Ti-Ir-Ga compound Ti₃Ir₂Ga₃ in P6̄2m, hexagonal; DFT-HSE06; elastic constant C33: 316.7 GPa; elastic constant C44: 101.6 GPa; Poisson's ratio (Hill average): 0.291; longitudinal speed of sound in a polycrystal: 5.320 km/s; transverse speed of sound in a polycrystal: 2.890 km/s; elastic Debye temperature: 383.7 K